Simulation summary

DFT-r2SCAN gives the Se vacancy at the Se core of the 30° Shockley partial in ZnSe (space group F-43m) (Burgers vector 1/6⟨112⟩, line along ⟨110⟩, glide plane (111), lowest core structure found, one defect per 16.0 Å of line) (remark: not checked against measurements; includes the potential of a charged line, which depends on the cell) a Fermi level above the bulk VBM at which the defect at the core changes between charge states +2 and 0 of 1.47 eV.
optB88-vdW//rev-vdW-DF2 predicts that COOH on (CH<sub>3</sub>)<sub>3</sub>CN/Mo(110) at a precoverage of 2.9 (CH<sub>3</sub>)<sub>3</sub>CN/nm² (A = 1.75 nm²) (remark: the same calculation in rev-vdW-DF2 missed its lab check on clean surfaces) has a formation energy relative to H<sub>2</sub>O(g), CH<sub>4</sub>(g) and H<sub>2</sub>(g) of 0.65 eV.
HSE06-D3(BJ)//r²SCAN+rVV10 gives the etch step (*Ge)(*GeH)2GeH + N2O(g) → (*GeH)2GeH-O-*Ge + N2(g) (N2O inserting O into the Ge-Ge back bond) on slab of Ge(110) whose top-layer atoms are each capped with one H (in-plane cell area of 1.36 nm²) (remark: not checked against measurements) an adsorption energy of the pre-reaction complex (negative if exothermic) of -0.14 eV, an overall reaction energy (isolated reactants to isolated products) of -2.37 eV, a final-state energy relative to the separated reactants (products still adsorbed) of -2.47 eV and an energy required to desorb the volatile reaction product of 0.10 eV.
r²SCAN+rVV10//rev-vdW-DF2 gives Cl loss from SiHCl<sub>3</sub>* to give SiHCl<sub>2</sub>* and Cl* on the Si-terminated (112) facet of tetragonal-phase MoSi<sub>2</sub> already carrying 14.5 F adatoms per nm² (A = 1.24 nm²) (remark: the same calculation in rev-vdW-DF2 missed its lab check on clean surfaces' barriers; the surface itself rearranges; the layer has a lower arrangement that the search missed; the layer rearranges into a higher form than its reference, and a lower one may exist; may include a further rebuilding of the surface) an intrinsic activation energy of the surface step, from the adsorbed reactant of 3.40 eV.
r²SCAN on HSE06 geometries gives the Y<sub>Zr</sub>-N<sub>O</sub> complex in zircon-type ZrSiO<sub>4</sub> (charge 0, spin 1, about Cs symmetry, nucleus: Si with 3 O at 1.58 to 1.60 Å and 1 N at 1.78 Å, 1.78 Å from the atom with the most spin) a Voronoi spin population of the atom of -0.006 electrons.
r²SCAN+rVV10 predicts that Ce-substituted Pca2₁ HfO<sub>2</sub>, 12.5% of cation sites ((001) layer under equibiaxial strain of 0%, one Hf<sub>28</sub>Ce<sub>4</sub>O<sub>64</sub> special quasi-random cell, domain-wall-free switching through Pbcm with oxygen displaced across the cation layers) has a volume per cation at the transition state of 33.37 Å^3 and a theoretical bandgap (at the transition state) of 2.22 eV.
rev-vdW-DF2 on r²SCAN+rVV10 geometries predicts that atomic boron (one atom) on free-standing pristine ML 1H-WSe<sub>2</sub> (remark: r2SCAN+rVV10 missed the one such barrier measured; bonds of the sheet break open; the top is no saddle, but the path's highest minimum; partly strain, at r2SCAN+rVV10's lattice constant) has a relative energy ΔE at the permeation TS (vs. free atom) of -2.10 eV.
transition-state theory on PBEsol with r²SCAN+rVV10's prefactor gives a single Ti atom adsorbed on the Cu(110) surface at a biaxial tensile strain of 1.5% (remark: not checked against measurements; the adatom is metastable, as it's lower once it enters or rearranges the surface; the prefactor is assumed, and may be tenfold off; only a scale, as the barrier is under 3 kT) a k<sub>ex</sub> per path, adatom ↔ surface atom (T = 400 °C) of 1.3e+11 s⁻¹.
transition-state theory with Eckart tunneling on CCSD(T)//ωB97X-D3(BJ) gives the homogeneous gas-phase protolytic reaction between MoCl<sub>2</sub>I<sub>2</sub> and HI producing MoClI<sub>3</sub> and HCl (remark: the same calculation in ωB97M-V missed its lab check on rates; part of the path wasn't followed, so the barrier may be higher; its basis overbinds saddles with such heavy atoms, so the barrier is probably too low) a log10 k<sub>HPL</sub> at 100 °C (k in cm³/molecule/s) of -18.8, a log10 k<sub>HPL</sub> at 200 °C (k in cm³/molecule/s) of -17.7, a log10 k<sub>HPL</sub> at 300 °C (k in cm³/molecule/s) of -16.9 and a log10 k<sub>HPL</sub> at 400 °C (k in cm³/molecule/s) of -16.3.
DFT-r2SCAN predicts that C diffusion along the coincidence interface of Cu(111) with Al-terminated α-Al2O3(0001) (matched at 13:4 surface cells, rotated by 13.9°, Al2O3 strained by -4.2% and -4.2%) (remark: this method missed its lab check; an idealized interface; the cell's two interfaces act on each other across the thin layer) has an interstitial C E<sub>m</sub> ∥ [-101] of 0.77 eV and an interstitial C E<sub>m</sub> ∥ [1-21] of 0.77 eV.
DFT-HSE06 gives the Li<sub>i</sub>-C<sub>O</sub> complex in low quartz (silica) (charge 0, spin 1/2, about C1 symmetry, nucleus: Si with 3 O at 1.61 to 1.63 Å and 1 C at 1.83 Å, 1.83 Å from the atom with the most spin) (remark: the isotropic part lacks core polarization) an isotropic part of the ²⁹Si hyperfine tensor of 43.4 MHz and an anisotropic part b of the silicon-29 hyperfine interaction (where A∥ = a + 2b) of -1.51 MHz.
PBEsol ΔSCF on r²SCAN+rVV10 geometries gives an As atom (bonded to 3 H, and to In of the surface) of intact adsorbed AsH3 on clean (110)-oriented InP surface (adsorption density 0.68 nm⁻²) (remark: not checked against measurements) a ΔE<sub>B</sub>(As 3d5/2) relative to As bound to 3 H in AsH<sub>3</sub>(g) of -0.89 eV.
r²SCAN+rVV10 with HSE06 band edges predicts that Br<sub>Sb</sub> in zinc-blende indium antimonide (μ<sub>i</sub> = μ<sub>i</sub>(pure element) for every species) (remark: an unsure finite-size correction; not checked against measurements) has a formation energy (E<sub>F</sub> = E<sub>g</sub>/2) of -0.20 eV and an equilibrium charge state for a mid-gap Fermi level of 2 e.
ωB97X-D3(BJ) predicts that gaseous LaH(tBu)2⁺ (doublet, cation of: bis(tert-butyl)hydridolanthanum) has a lowest Hirshfeld spin population on one tert-butyl ligand of 0.02 and a highest Hirshfeld spin population on one tert-butyl ligand of 0.86.
DFT-r2SCAN predicts that an O atom (bonded to 4 In; 2.89 Å from the defect) at interstitial H (charge -1; as H on metal; nearest metals In at 1.9 Å, In at 1.9 Å, In at 2.5 Å, In at 3.1 Å and In at 3.4 Å) in amorphous In-Zn mixed oxide with a molar In-to-Zn ratio of 2:1 (remark: such values missed their lab check; a learned potential made the glass; the structure isn't a minimum in HSE06; usually not the lowest form at this charge; includes a lasting rearrangement of the glass) has a ¹⁷O quadrupole coupling C_Q (eQV_zz/h) of -2.07 MHz and a η<sub>Q</sub> of 0.32.
PBEsol ΔSCF on HSE06 geometries predicts that an O atom (bonded to 2 Ga at 1.96 to 2.09 Å, 1 Zn at 1.98 Å and 1 In at 2.08 Å; 2.5 Å from the defect's centre; 3.4 Å into the amorphous InGaZnO4 from the interface) at an O vacancy with 2 N in place of 2 O beside it (charge 0; 2.6 Å into the amorphous InGaZnO4 from the interface) in a stack of amorphous SiO2 on amorphous InGaZnO4 (model 2) (remark: atoms' shifts narrowly missed their lab check; one small model of the interface; includes a wider rearrangement of the stack; atoms move off their sites) has an O 1s core-level shift with respect to the mean binding energy in the interior of a-InGaZnO<sub>4</sub> without the defect of 0.09 eV, an O 1s ΔBE (initial-state part, ref. mean BE inside a-InGaZnO<sub>4</sub> without the defect) of 0.13 eV and a screening contribution to the O 1s binding-energy shift with respect to the average inside the a-InGaZnO<sub>4</sub> without the defect of -0.04 eV.
G0W0@ωB97X-D3(BJ)//ωB97X-D3(BJ) predicts that gaseous SnPhCl3 (name: trichloro(phenyl)tin) (remark: not checked against measurements) has a BE of occupied level 8 (levels counted from the highest, degeneracies grouped) of 13.5 eV, a BE of occupied level 9 (levels counted from the highest, degeneracies grouped) of 14.3 eV, a BE of occupied level 10 (levels counted from the highest, degeneracies grouped) of 15.2 eV, a BE of occupied level 11 (levels counted from the highest, degeneracies grouped) of 15.7 eV, a BE of occupied level 12 (levels counted from the highest, degeneracies grouped) of 16.0 eV and a BE of occupied level 13 (levels counted from the highest, degeneracies grouped) of 16.8 eV.
DD-RSH-CAM gives Ti-site vanadium in cubic perovskite strontium titanate (remark: this charge state isn't settled) a closest vanadium–oxygen distance, charge state +1 of 1.71 angstrom, a vanadium displacement from the lattice site in the +1 charge state of 0.15 angstrom, a closest vanadium–oxygen distance, charge state 0 of 1.85 angstrom, a vanadium displacement from the lattice site in the 0 charge state of 0.00 angstrom, a closest vanadium–oxygen distance, charge state -1 of 2.00 angstrom and a vanadium displacement from the lattice site in the -1 charge state of 0.00 angstrom.
PBE0-D3(BJ)//ωB97X-D3(BJ) gives the gas-phase dissociation Te(NEt2)(OH) → Te(NEt2) + OH (remark: not checked against measurements) a ΔE<sub>diss</sub>(0 K) of 2.61 eV.
RPBE//r²SCAN+rVV10 predicts that the reaction Zr(OH)4* → Zr(OH)4(g) at the added Zr atom (originally bonded to 6 F) on β-phase ZrF<sub>4</sub>(100) with a single added ZrF<sub>4</sub> unit (cell area 1.54 nm²) (remark: not checked against measurements) has an E<sub>des</sub> of the etch product of 0.02 eV.
DFT-r2SCAN predicts that a Si dangling bond (backed by three O) with Sb in place of the Si near the interface of SiO2 on Si0.75Ge0.25(001) strained to Si (within non-crystalline SiO<sub>2</sub>, 3.6 Å from interface no. 2) (remark: one site in one model; not checked against measurements) has a passivation reaction energy (negative if exothermic) exchanging atoms with rhombohedral Sb and Si (Fermi level at mid-gap of Si0.75Ge0.25) of 1.50 eV.
PBEsol ΔSCF on r²SCAN+rVV10 geometries gives a Si atom (bonded to 3 Cl and Si) of intact adsorbed Si2Cl6 on (100)-oriented Si<sub>0.5</sub>Ge<sub>0.5</sub> with a bare surface (tilted dimers, p(2×2) superstructure) (adsorption density 0.82 nm⁻²) (remark: not checked against measurements; one random arrangement of the alloy; at best metastable, as a reacted form is lower) a Si 2p3/2 binding energy shift relative to Si bonded to 3 Cl and Si in gas-phase Si<sub>2</sub>Cl<sub>6</sub> of -2.36 eV.
HSE06 on r²SCAN geometries predicts that a Ga atom (bonded to 4 O; 3.49 Å from the defect) at an O vacancy holding two H (charge +2; as one H on metal and a hydroxyl; the missing O was bonded to 2 In, 1 Ga and 1 Zn; nearest metals Zn at 2.0 Å, In at 2.2 Å, In at 2.3 Å, Ga at 2.5 Å and In at 3.4 Å) in amorphous In-Ga-Zn-O (In:Ga:Zn = 1:2:1) (remark: such values missed their lab check; a learned potential made the glass) has a ⁷¹Ga quadrupole coupling constant (C_Q) of 6.1 MHz.
DFT-r2SCAN predicts that Na<sub>i</sub> in trigonal ditantalum nitride (Ta<sub>2</sub>N) (space group P-31m, no. 162) (remark: not checked against measurements) has a solution energy of Na relative to bulk Na of 8.72 eV.
HSE06 on r²SCAN+rVV10 geometries gives N in place of O at the 180° domain wall on (010) in polar orthorhombic (Pca21) Hf0.5Zr0.5O2 (with the tetragonal pattern kept and the polar layers in register, cations ordered in planes that alternate along c, at -2% biaxial strain across the polar axis, charge -1, defect at (0.25, 0.75, 0.25) of the non-polar parent's cell, 3-fold O site, one defect per 53 Å² of wall, wall moving with oxygen staying in its cation tetrahedron) (remark: not checked against measurements; uncorrected for its images' field, which can attract the wall) an overall energy barrier for the domain wall to pass the defect, easier direction of 0.590 eV and an E<sub>a</sub> for domain-wall motion past the defect (overall, hard direction) of 0.624 eV.
DFT-PBEsol predicts that an α-In2Se3-type monolayer of Ga2SeTe2 (Te-Ga-Se-Ga-Te from the bottom) (uniform polarization reversal at fixed lattice) (remark: not checked against measurements; the gap closes away from the polar form, so it's sensitive to the k-mesh) has an E<sub>b</sub> for polarization switching of 4.32 meV per 5-atom cell.
r²SCAN+rVV10 predicts that F₁ on bare wurtzite ZnO(10-10) (remark: may depend on the cell and k-mesh) has a nearest Zn neighbor distance in the transition-state geometry of the most favorable hop of 1.80 angstrom, an adatom height at the transition state of the easiest hop, relative to the clean surface's outermost atom of 1.58 angstrom, a Bader charge in the transition state (TS) of the easiest hop of -0.75 e and an unsigned Hirshfeld spin moment of the adatom in the transition state for the easiest hop of 0.02 Bohr magnetons.
harmonic transition-state theory on rev-vdW-DF2 predicts that the reaction Ni(CH2CHCH2)(Cp)* + H* → Ni(Cp)* + CH3CHCH2* on Ni-terminated δ-Ni2Si(100) (axes b < a < c) (remark: this method missed its lab check on barriers; an adsorbate's ring lies on the surface, and has nearly left its metal; only an estimate, as no saddle converged) has a 200 °C forward rate constant per site at unit coverages, log10(k/s⁻¹) of 5.0, a 300 °C forward rate constant per site at unit coverages, log10(k/s⁻¹) of 6.5 and a 400 °C forward rate constant per site at unit coverages, log10(k/s⁻¹) of 7.5.
RPBE at r²SCAN's lattice gives the Va<sub>O</sub>-P<sub>Ge</sub> complex in quartz-type germanium dioxide (q = -1, point group C1) a shortest P–O bond length at the defect of 1.498 angstrom.
HSE06 + transition-state theory with r²SCAN prefactors predicts that interstitial hydrogen in amorphous gallium zinc oxide (Ga:Zn = 1:1) (mean across samples) (remark: a learned potential made the glass; the activation energy is too high, to judge by measurements) has a lg(D / cm² s⁻¹) at 100 °C for q = +1 of -16.8 and a lg(D / cm² s⁻¹) at 200 °C for q = +1 of -13.6.
PBEsol with a finer k-mesh on r²SCAN+rVV10 geometries gives a w-Al<sub>0.67</sub>Sc<sub>0.33</sub>N(0001) capacitor (Pt(111) electrodes, shorted, V = 0) (8 cation planes thick, ordered alloy with zigzag chains of the rarer cation, fcc Pt strained to fit the film, abrupt single-domain model, with W in place of the metal of the electrode's first plane at its top interface, at the bottom electrode) (remark: the same calculation in r2SCAN+rVV10 missed its lab check; an electrode reconstructed; includes any change in the interface's bonding) a change in the interfacial barrier E<sub>C</sub> − E<sub>F</sub> on ferroelectric switching (P away from minus toward the electrode) of -0.46 eV.
binary-encounter-Bethe (BEB) theory on Hartree-Fock orbitals with an ωB97M-V threshold predicts that gaseous InMe2(iPr-amd) (name: (N,N'-diisopropylacetamidinato)dimethylindium) (remark: not checked against measurements) has a total electron ionization cross section at 8 eV of 0.131 Å², a total electron ionization cross section at 10 eV of 0.654 Å², a total electron ionization cross section at 12 eV of 1.60 Å², a total electron ionization cross section at 15 eV of 4.17 Å², a total electron ionization cross section at 20 eV of 11.4 Å² and a total electron ionization cross section at 30 eV of 22.3 Å².